DFT results

Formula & Symmetry & Case & Theory & Density of electronic states g(E) within roughly 0.4 eV on either side of the Fermi level [states/eV per atom] \\
\hline
Al4 Cu1 Ni3 & Im$\bar{3}$m & neutral vacant Al site, 32-atom cell & HSE06 & 0.268 \\
S5 Se3 Ta1 W3 & P1 & - & rVV10 & 0.288 \\